* Ir(hfac)(CO)2 adsorbed on Ir(211) precovered with 5.5 H per nm², 1.82 nm² cell, hfac: hexafluoroacetylacetonate: rev-vdW-DF2 (remark: this method missed its lab check on clean surfaces) adsorption energy (negative if bound) -2.89 eV
* HfCpCl3 adsorbed on Hf/N-terminated HfN(100): r2SCAN+rVV10//rev-vdW-DF2 (remark: the same calculation in rev-vdW-DF2 missed its lab check) adsorption energy (negative if bound) -4.06 eV, formation energy (against Hf(s), CH4(g), HCl(g) and H2(g)) -3.26 eV
* Si₂Cl₆(ads) on (Ni,Si)-terminated NiSi(111) with PF₃(ads) already present at 2.6 nm⁻², 1.16 nm² cell: RPBE//rev-vdW-DF2 (remark: the same calculation in rev-vdW-DF2 missed its lab check on clean surfaces) adsorption energy (negative if bound) 0.32 eV, change in adsorption energy from the clean surface (positive if weaker) -0.07 eV
* MoO₂Cl₂ adsorbed on (112)-oriented, Si-terminated tetragonal MoSi₂ after prior adsorption of 7.3 H atoms/nm², 1.24 nm² cell: optB88-vdW//rev-vdW-DF2 (remark: the same calculation in rev-vdW-DF2 missed its lab check on clean surfaces; the surface itself rearranges; the layer rearranges into a higher form than its reference, and a lower one may exist; an adsorbed state may be short-lived; it may split as it lands) adsorption energy (negative if bound) -2.96 eV, change in adsorption energy from the clean surface (positive if weaker) 0.06 eV
* adsorbed CH₃CH(CH₃)NCHCH₃ on θ-CuAl₂(101) with mixed Al/Cu termination: RPBE//rev-vdW-DF2 (remark: the same calculation in rev-vdW-DF2 missed its lab check) adsorption energy (negative if bound) -0.01 eV, formation energy (against CH4(g), NH3(g) and H2(g)) 5.23 eV
* PH₃ adsorbed on the bare a-Al₂O₃ surface (a = amorphous), coverage 0.90 per nm², intact: r2SCAN+rVV10 (remark: not checked against measurements; one small patch, and a learned potential made the glass) adsorption energy (negative if bound) -0.85 eV
* Al(C₂H₅)₂Cl on the (001) face of Al/Cu-terminated η2-CuAl in the b < c < a setting: optB88-vdW//rev-vdW-DF2 (remark: the same calculation in rev-vdW-DF2 missed its lab check) adsorption energy (negative if bound) -1.86 eV, formation energy (against Al(s), CH4(g), HCl(g) and H2(g)) -0.36 eV
* RuCp2 adsorbed on GaN(10-10), with one F on each top Ga and one H on each top N, coverage 1.01 per nm², intact: r2SCAN+rVV10 (remark: not checked against measurements; the gap nearly closes, so it's sensitive to the cell and method) adsorption energy (negative if bound) -0.63 eV